{"compound": "ordered Ru2Si2.25Ge0.75", "space_group": "C2, no. 5", "method": "GGA-PBEsol", "remark": "doubtful: the cell and its end members may not have kept one structure", "E_mix (ref. Ru2Ge3 and Ru2Si3, both P-4c2) [meV atom⁻¹]": 18.39}